| Crystal | Theory | Computed direct gap E$_{g}$^dir [eV] | ρ [g cm⁻³] | experiment |
|---|---|---|---|---|
| orthorhombic LaLuO$_{3}$ | HSE06 hybrid DFT | 6.36 | 8.19 | optical gap = 5.6 eV (perovskite) |